DFT results

formula, space group, functional, result
tetragonal TlAcOBr2, "P4/nmm, No. 129", r2SCAN+rVV10, electron mass (in the ab plane) 0.43 m_e; electron mass (along c) 0.35 m_e
monoclinic Ca2CoTaO6, "P21/m, No. 11", r2SCAN+U, electron mass (along b) 20 m_e; electron mass (at 15° from c) 25 m_e; electron mass (at 15° from the normal to the bc plane) 32 m_e
trigonal CsRu(AsO4)2, "P-3, No. 147", DFT-r2SCAN, electron mass (in the ab plane) 3.4 m_e
monoclinic HgPdF4, "P21/c, No. 14", DFT-r2SCAN, electron mass (along b) 0.51 m_e; electron mass (at 18° from [10−1]) 0.53 m_e; electron mass (at 19° from [101]) 0.62 m_e
CuFeAlO4, P21, r2SCAN+U, electron mass (along c) 2.7 m_e; electron mass (along b) 28 m_e; electron mass (along a) 36 m_e
tetragonal AgMgVO4, "I-4, No. 82", DFT-r2SCAN, electron mass (in the ab plane) 3.3 m_e; electron mass (along c) 2.1 m_e
monoclinic PbPuV2O8, "C2/m, No. 12", DFT-r2SCAN, electron mass (at 2° from a) 32 m_e; electron mass (along b) 39 m_e
Li2PbSiS4, I-42m, DFT-r2SCAN, electron mass (in the ab plane) 0.39 m_e; electron mass (along c) 1.1 m_e